First-principles data

gas-phase dissociative ionization e⁻ + ZrF3(NMe2) → ZrF3⁺ + NMe2 + 2 e⁻
functional: r2SCAN-D4//ωB97X-D3(BJ)
remark: not checked against measurements
reaction threshold energy from thermochemistry at 0 K: 11.53 eV